When Si–Si bond scission in SiF3-SiF3 (Si cluster model) by aqueous HF2⁻ (3 extra explicit H2O, [etchant] = 1 M, associative pathway) is calculated with LC-ωPBE-D3(BJ)/SMD//B3LYP-D4 (remark: this method missed its lab check), the largest free energy barrier at 25 °C measured from the reactants or any preceding minimum is 57.5 kJ/mol and the log10 k (Eyring, per bond, k in s⁻¹, 25 °C, 1 M etchant) is 2.7.
When the Si-N bond-breaking reaction in wet etching of silicon nitride (modeled as a Si(NHSiH3)(OH)2-NHSiH3 cluster) by aqueous HF2⁻ with NH4⁺ (reactants plus 3 explicit H2O, preformed etchant complex conc. 1 M, associative mechanism, alt. to lowest path found) is calculated with ωB97M-V/C-PCM//B3LYP-D4 (remark: this method missed its lab check; ωB97M-V's Si-N barriers are far below those from measured etch rates), the largest free energy barrier at 25 °C measured from the reactants or any preceding minimum is 58.0 kJ/mol.
When the aqueous cleavage of the Hf-O bond of Hf(OH)3-OZr(OH)3 (a cluster model of doped or mixed HfO2) by H3PO4 (3 further explicit waters, etchant at 1 mol/L, a path on which the metal first binds the new group) is calculated with PBE0-D3(BJ)/SMD//B3LYP-D4 (remark: this method missed its lab check; the metal has fewer neighbors than in many solids, so may react far more easily than its film; the metal may hold too few waters; ωB97M-V's barriers on metals are below measured ones; forms with a further bridge, which can be much lower, were left out), the effective activation Gibbs energy at 25 °C (maximum rise above the lowest preceding minimum, reactants and off-path minima included) is 57.3 kJ/mol and the log10 k (Eyring, per bond, k in s⁻¹, 25 °C, 1 M etchant) is 2.7.
We ran ωB97M-V/SMD//B3LYP-D4 on Si–O bond cleavage in Si(OH)2F-OSi(OH)3 (a cluster model of SiO2) by F⁻ in aqueous solution (6 extra explicit H2O, [etchant] = 1 M, associative pathway) (remark: this method missed its lab check) and found that its largest free energy barrier at 25 °C measured from the reactants or any preceding minimum is 60.2 kJ/mol, its log10 k (Eyring, per bond, k in s⁻¹, 25 °C, 1 M etchant) is 2.3 and its log_10 of the per-bond second-order Eyring rate constant (M⁻¹ s⁻¹) at 25 °C in the dilute limit is 5.9.
We ran ωB97M-V/C-PCM//B3LYP-D4 on F⁻-induced cleavage of the Si-C bond of SiF3-C2H5 in water (cluster model of an as-deposited or plasma-treated low-k film) (3 extra explicit H2O, [etchant] = 1 M, associative alternative to the lowest pathway found) (remark: this method missed its lab check) and found that its largest free energy barrier at 25 °C measured from the reactants or any preceding minimum is 141.9 kJ/mol.
When the aqueous cleavage of the Si-Si bond of Si(OH)-Si at a corner of a ten-atom cage cut from silicon and capped with H, as on a (111) face (a cluster model of silicon) by water (helped by H3PO4) (3 further explicit waters, etchant at 1 mol/L, associative path) is calculated with PBE0-D3(BJ)/SMD//B3LYP-D4 (remark: this method missed its lab check), the largest free energy barrier at 25 °C measured from the reactants or any preceding minimum is 98.6 kJ/mol and the log10 k (Eyring, per bond, k in s⁻¹, 25 °C, 1 M etchant) is -4.5.
When HF-mediated Si–N bond cleavage in the SiF3-NHSiH3 cluster model of SiN_x in water (1 further explicit water, etchant at 1 mol/L, associative path) is calculated with ωB97M-V/C-PCM//B3LYP-D4 (remark: this method missed its lab check; rough, as its top isn't a saddle; ωB97M-V's Si-N barriers are far below those from measured etch rates), the largest free energy barrier at 25 °C measured from the reactants or any preceding minimum is 64.5 kJ/mol and the log10 k (Eyring, per bond, k in s⁻¹, 25 °C, 1 M etchant) is 1.5.
We ran ωB97M-V/C-PCM//B3LYP-D4 on the aqueous cleavage of the Ti-O bond of Ti(OH)3-OTi(OH)3 (a cluster model of TiO2) by F⁻ (1 further explicit water, etchant at 1 mol/L, a path on which the metal first binds the new group) (remark: this method missed its lab check; the metal has fewer neighbors than in many solids, so may react far more easily than its film; the metal may hold too few waters; with so few waters the barrier may be far off; ωB97M-V's barriers on metals are below measured ones; forms with a further bridge, which can be much lower, were left out) and found that its largest free energy barrier at 25 °C measured from the reactants or any preceding minimum is 38.9 kJ/mol and its log10 k (Eyring, per bond, k in s⁻¹, 25 °C, 1 M etchant) is 6.0.